Computed values

magnesium hafnate (R3c) was studied in the Bethe-Salpeter equation (on r2SCAN's bands), where its BSE binding energy of the lowest singlet exciton equals 1.042 eV, its energy of the first bright exciton relative to the lowest singlet exciton equals 36 meV, its first bright exciton's total oscillator strength equals 0.54 per nm³, its oscillator strength f of the lowest-energy bright exciton, maximized over light polarization equals 1.6 per nm³ and its energy of the lowest singlet exciton relative to the lowest triplet equals 73.6 meV.

kyawthuite (bismuth antimonate) was studied in the Bethe-Salpeter equation (on r2SCAN's bands), where its BSE binding energy of the lowest singlet exciton equals 0.416 eV and its energy of the lowest singlet exciton relative to the lowest triplet equals 127.8 meV.

KCl3 (P2/m) was studied in the Bethe-Salpeter equation (on r2SCAN's bands), where its BSE binding energy of the lowest singlet exciton equals 1.795 eV, its energy of the first bright exciton relative to the lowest singlet exciton equals 509 meV, its first bright exciton's total oscillator strength equals 12.54 per nm³, its oscillator strength f of the lowest-energy bright exciton, maximized over light polarization equals 37.6 per nm³ and its energy of the lowest singlet exciton relative to the lowest triplet equals 718.6 meV.